Calculated properties

monoclinic Ga2 Ni5 Pt2 in C2/m, (100) face, slab thickness = 10.5 Å; BLYP; electron work function: 4.27 eV
Pd8Sn in I4/mmm, (110) surface, 5.9 Å film; r2SCAN meta-GGA; electron work function: 4.90 eV
rhombohedral F6 Ra1 W1 in R3̄m, (112̄0) face, slab thickness = 7.6 Å; N12; electron work function: 3.92 eV
UCoAs2 in P4/nmm, (100) surface, 3.9 Å film; DFT (PBEsol); electron work function: 4.73 eV
Zr3C2O in C2/m, (010) surface, 14.7 Å film; BEEF-vdW; electron work function: 3.02 eV
Ge4 Ir1 Pt1, slab model of the (110) surface, around 8 angstroms thick, outermost iridium swapped out for palladium; TM; electron work function: 4.75 eV
tetragonal Ga6 Ir4 Y1 in I4̄2m, (001) face, slab thickness = 4.6 Å; r2SCAN+SOC; electron work function: 4.82 eV
tetragonal Pb5 Se2 Te3 in I4/mmm, (100) face, slab thickness = 6.7 Å; HSE12 (remark: doubtful); electron work function: 4.35 eV
Lu1 Sn2, slab model of the (001) surface, around 8 angstroms thick, outermost lutetium swapped out for scandium; r2SCAN meta-GGA; electron work function: 4.01 eV
monoclinic Cr2 S4 Zr1 in C2/m, (001) face, slab thickness = 16.2 Å; DFT (PBEsol); electron work function: 4.46 eV
Al1 Au1 Sc1 Zn1, slab model of the (110) surface, around 9 angstroms thick, outermost zinc swapped out for lithium; WC; electron work function: 2.83 eV
Al1 Hf5 Pb2, slab model of the (101) surface, around 7 angstroms thick, outermost lead swapped out for germanium; r2SCAN meta-GGA; electron work function: 3.67 eV
LaNi2GeN in Cmcm, (100) surface, 5.5 Å film; SG4; electron work function: 3.78 eV
monoclinic Mo6 Nb2 W3 in C2/m, (110) face, slab thickness = 8.8 Å; r2SCAN meta-GGA; electron work function: 4.31 eV
La3Co in Pnma, (001) surface, 16.2 Å film; r2SCAN meta-GGA; electron work function: 2.52 eV
tetragonal Mo2 Nb1 in I4/mmm, (110) face, slab thickness = 13.4 Å; HSE06 hybrid DFT; electron work function: 4.48 eV